{"formula": "amorphous Ga2O3 (a-Ga2O3)", "case": "Ga atom (bonded to 4 O; to 5 O without the defect; 2.78 Å from the defect) at interstitial H (charge -1; as a hydroxyl; nearest metals Ga at 2.4 Å, Ga at 2.6 Å, Ga at 2.6 Å, Ga at 2.7 Å and Ga at 2.8 Å)", "xc": "LAK on r2SCAN geometries", "remark": "such values missed their lab check; a learned potential made the glass; metals trap two of the electrons; includes a lasting rearrangement of the glass", "quadrupole coupling C_Q of ⁷¹Ga [MHz]": 8.1}
{"formula": "alpha-Al2O3", "sg": "R-3c", "case": "C on O's site next to Mg on Al's site, in its lowest form at each charge", "xc": "HSE", "remark": "not checked against measurements", "relaxation volume (charge 0) [Å³]": 9.5}
{"formula": "SiO2 glass of ordinary density modelled by the bond-switching method", "case": "reaction Si-O + H2 → Si-H + H-O of one molecule with one Si-O bond, averaged over 3 representative bonds", "xc": "rev-vdW-DF2 on r2SCAN+rVV10 geometries", "remark": "barely checked against measurements; the glass is a bond-switching model; probably about 0.2 eV too low, to judge by coupled cluster on molecules", "transition-state energy (relative to the free gas and the empty glass) [eV]": 2.62, "activation barrier (from the molecule's lowest state beside the bond) [eV]": 2.61}
{"formula": "reaction Ir(cod)(Cp)* + O* → Ir(cyclo[CCHCHCHCH])(cod)* + OH* on Ir(100)", "case": "cod: 1,5-cyclooctadiene", "xc": "harmonic transition-state theory on rev-vdW-DF2", "remark": "this method missed its lab check on barriers; a lower minimum lies just before the saddle", "log10 of the forward rate constant in s⁻¹ (200 °C, per site at unit coverages)": 9.4, "log10 of the forward rate constant in s⁻¹ (300 °C, per site at unit coverages)": 9.9, "log10 of the forward rate constant in s⁻¹ (400 °C, per site at unit coverages)": 10.3}
{"formula": "bare monoclinic ZrO2(001)", "case": "etch step CH3F(g) → CH3 (on 1 O) + F (on 2 Zr) (CH3F breaking its C-F bond), 1.07 nm² cell", "xc": "RPBE//r2SCAN+rVV10", "remark": "not checked against measurements; the surface is metastable, as it has a lower form", "activation barrier (from the adsorbed state) [eV]": 1.36, "transition-state energy (relative to the separated reactants) [eV]": 1.28, "reverse barrier [eV]": 2.87}
{"formula": "amorphous HfO2 with 2 Br substituted for each O at 0.8 per nm², from the bare surface", "case": "recoil ejection of Br from the surface, outward normal impulse on the bromine atom, bound to the surface via 2 hafnium neighbors and recessed 0.40 Å from the highest atom, 1.19 nm² simulation cell at 0 K", "xc": "r2SCAN molecular dynamics", "remark": "not checked against measurements; the fragment may still share charge with the slab where its flight was stopped; a learned potential made the glass", "outward kinetic energy left to the Br once it has escaped (estimated after a recoil of 6.696 eV) [eV]": 0.35}
{"formula": "aluminum and phosphorus co-doped HfO2, monoclinic P21/c polymorph, 9.38% and 9.38% of cation sites respectively", "case": "no applied stress, one SQS realization with cell contents Hf26Al3P3O64", "xc": "r2SCAN+rVV10", "remark": "not checked against measurements", "shortest edge of the pseudocubic cell [Å]": 5.043, "middle edge of the pseudocubic cell [Å]": 5.158, "longest edge of the pseudocubic cell [Å]": 5.326}
{"formula": "amorphous In-Ga oxide (In:Ga = 1:2)", "case": "O atom (bonded to 3 Ga; 3.08 Å from the defect) at an O vacancy (charge +2; the missing O was bonded to 1 In and 2 Ga; nearest metals In at 2.4 Å, Ga at 2.5 Å, Ga at 2.6 Å, Ga at 2.8 Å and Ga at 3.2 Å)", "xc": "HSE06 on r2SCAN geometries", "remark": "such values missed their lab check; a learned potential made the glass; includes a lasting rearrangement of the glass", "quadrupole coupling C_Q of ¹⁷O [MHz]": 5.95}
{"formula": "first transition state in the aqueous cleavage of the Ge-O bond of Ge(OH)3-OSiH3 (a cluster model of SiGe's oxide) by acid hydrolysis with H3O⁺", "case": "4 further explicit waters, etchant at 1 mol/L, associative path; at this point: Ge-O forms", "xc": "ωB97M-V/SMD//B3LYP-D4", "Ge-O Wiberg bond order (bond to the leaving group)": 0.70, "intrinsic atomic orbital charge on the central Ge [e]": 1.77, "intrinsic atomic orbital charge on the leaving O [e]": -0.96, "Ge-O Wiberg bond order (forming bond)": 0.10}
{"formula": "a-Y2O3/a-SiO2 interface with a nearby oxygen vacancy", "case": "layer: amorphous Y2O3, distance from interface 1: 2.7 Å, bonded atoms: 4 Y", "xc": "TASK", "remark": "one site in one model; the defect moves or rebonds away from this site; a lower structure may be missing; the same calculation in HSE06 missed its lab check", "transition level above valence band of amorphous Y2O3 (+2/0) [eV]": 3.85}
{"formula": "hexagonal GeO2", "case": "Fe_i diffusion, path: the lowest for long-range travel along one line, charge +2", "xc": "r²SCAN", "remark": "a rival form or path lies close; the supercell may bias an open shell's anisotropy; not checked against measurements", "lowest principal value of the saddle's elastic dipole less the ground state's orientation average (positive if it expands the crystal) [eV]": -1.2, "middle principal value of the saddle's elastic dipole less the ground state's orientation average (positive if it expands the crystal) [eV]": -0.7, "highest principal value of the saddle's elastic dipole less the ground state's orientation average (positive if it expands the crystal) [eV]": 5.2}
{"formula": "F on O's site in amorphous InGaZnO4 of low density (5.24 g/cm³)", "case": "at an O site originally bonded to Zn at 1.99 Å, Zn at 2.00 Å, In at 2.05 Å, In at 2.16 Å", "xc": "HISS", "remark": "a learned potential made the glass; not checked against measurements; one site in one model; includes a lasting rearrangement of the glass", "Fermi level, counted upwards from the conduction band minimum, at which the ion takes two electrons and parts into a neutral O vacancy and a distant ion (charge +1) [eV]": 0.14}
{"formula": "the reaction HCOOH* → HCOO* + H* on Ru(0001) precovered with 1.9 chd per nm²", "case": "1.59 nm² cell, chd: 1,3-cyclohexadiene", "xc": "harmonic transition-state theory on optB88-vdW//rev-vdW-DF2", "remark": "the same calculation in rev-vdW-DF2 missed its lab check on clean surfaces' barriers", "log10 of the forward rate constant in s⁻¹ (200 °C)": 12.5, "log10 of the forward rate constant in s⁻¹ (300 °C)": 12.6, "log10 of the forward rate constant in s⁻¹ (400 °C)": 12.8, "log10 of the backward rate constant in s⁻¹ (300 °C, per site at unit coverages)": 3.2}
{"formula": "MoSi2", "sg": "I4/mmm", "case": "cleavage through a sheet of C on Si sites in the (001) plane, C11b structure, 2.44 C per nm² or 1 per 4 primitive cells of the plane, neutral cell, cut between atomic planes 1.33 Å apart, with Si outermost on both sides", "xc": "PBEsol on rescaled r2SCAN geometries", "remark": "not checked against measurements", "change in the relaxed work of separation per C atom (its segregation energy from the crystal to the new surface, negative if it embrittles) [eV]": -2.20, "relative change in the relaxed work of separation (from the pure crystal's) [%]": -16.4, "relaxed work of separation (both faces together) [J/m²]": 4.41}
{"formula": "amorphous 3:1:1 indium-gallium-zinc oxide", "case": "O atom (bonded to 3 In and 1 Ga; 3.71 Å from the defect) at interstitial H (charge +1; as a hydroxyl; nearest metals In at 2.4 Å, Zn at 2.6 Å, In at 2.6 Å, In at 2.9 Å and Ga at 3.0 Å)", "xc": "LAK on r2SCAN geometries", "remark": "such values missed their lab check; a learned potential made the glass", "quadrupole coupling C_Q of ¹⁷O [MHz]": 1.00}
{"formula": "hexagonal La2O3", "sg": "P-3m1, #164", "case": "pair made of Zr incorporated on the La sublattice and Hf incorporated on the La sublattice, charge +1, spin 1/2, about Cs symmetry, nucleus: La with 7 O at 2.39 to 2.83 Å, 5.09 Å from the atom with the most spin", "xc": "HSE", "remark": "this charge is never the stable one; the isotropic part lacks core polarization", "principal ¹³⁹La hyperfine value (smallest in size) [MHz]": -6.05, "principal ¹³⁹La hyperfine value (middle in size) [MHz]": -12.2, "principal ¹³⁹La hyperfine value (largest in size) [MHz]": -13.6}
{"formula": "Aurivillius-phase SrBi2Ta2O9", "sg": "Cmc21", "case": "Ba on Ta's site", "xc": "DD-RSH-CAM", "transition level above valence band (+1/-1) [eV]": 1.64, "transition level below conduction band (+1/-1) [eV]": 2.79, "transition level above valence band (-1/-3) [eV]": 2.28, "transition level below conduction band (-1/-3) [eV]": 2.16}
{"formula": "reaction Co(tmeda)Cl2* → CoCl2* + tmeda* on Si-terminated CoSi2(111) precovered with 8.1 Cl per nm²", "case": "1.49 nm² cell, tmeda: tetramethylethylenediamine", "xc": "rev-vdW-DF2", "remark": "this method missed its lab check on clean surfaces' barriers; the surface itself rearranges; the clean surface was searched harder than the layer; only an estimate, as no saddle converged; it binds differently on the clean surface", "energy of the transition state less that on the clean surface, both relative to the gas [eV]": 3.00}
{"formula": "nitrogen incorporated in place of oxygen in an amorphous Ga-Zn-O network (Ga-to-Zn ratio of 2 to 1)", "case": "at an O site with original bond lengths of 1.82 and 1.95 Å (Ga–O) and 1.98 Å (Zn–O)", "xc": "HSE", "remark": "a learned potential made the glass; not checked against measurements, and a related check on crystals missed; one site in one model", "reaction energy of filling the O vacancy (negative if favourable) (from ½N2, charge 0 when empty and -1 when filled, Fermi level at the conduction band minimum) [eV]": -0.20, "reaction energy of filling the O vacancy (negative if favourable) (from ½N2, charge +2 when empty and -1 when filled, Fermi level at the conduction band minimum) [eV]": -1.04}
{"formula": "wurtzite BeO", "sg": "P6_3mc, #186", "case": "O vacancy, total magnetic moment 1 μB for q = -1 and 0 μB for q = -2", "xc": "HSE", "remark": "one charge is never the lowest (negative U); such values missed their lab check", "emission width at 0 K (hole capture at charge -2) [eV]": 0.72}
{"formula": "wurtzite MgO with 4 Zn for Mg in 16 formula units", "case": "one quasi-random cell, stress-free, space group P1", "xc": "HSE06 on r2SCAN+rVV10 geometries", "remark": "not checked against measurements; the wurtzite cell's phonons weren't tested", "theoretical band gap [eV]": 4.40}
{"formula": "the product complex of the gas-phase ligand exchange MoH(O)2Br + AlH3 → MoH2(O)2 + AlH2Br", "case": "singlet", "xc": "ωB97M-V//ωB97X-D3(BJ)", "remark": "not checked against measurements", "enthalpy at 298 K relative to the separated reactants [kJ/mol]": -191.5}
{"formula": "oxidation of the Si–H bond in the silicon cluster model Si(SiH3)3–H by HO2⁻ in aqueous solution", "case": "oxidation by a one-step mechanism, 1 mol dm⁻³ etchant, 6 explicit water molecules added", "xc": "ωB97M-V/SMD//B3LYP-D4", "remark": "this method missed its lab check; probably too high, as this functional overestimates saddles with a long O-O bond", "gas-phase electronic part of the Gibbs energy barrier at 25 °C [kJ/mol]": -39.5, "continuum solvation part of the Gibbs energy barrier at 25 °C [kJ/mol]": 85.3, "zero-point part of the Gibbs energy barrier at 25 °C [kJ/mol]": 4.2, "thermal enthalpy part of the Gibbs energy barrier at 25 °C [kJ/mol]": 2.1, "entropic (-TΔS) part of the Gibbs energy barrier at 25 °C [kJ/mol]": 49.9}
{"formula": "SnS-type GeS monolayer, uncharged 180° domain wall", "case": "at +2% strain along the armchair axis with the other axis held, started on a row with an upper metal, two walls per 6 cells", "xc": "r2SCAN+rVV10", "remark": "not checked against measurements; the wall may be at a saddle, and functionals differ widely", "wall energy (negative if stripes are preferred) [meV/Å]": 238.07, "peak polar displacement between the walls as a share of the uniform layer's": 1.07}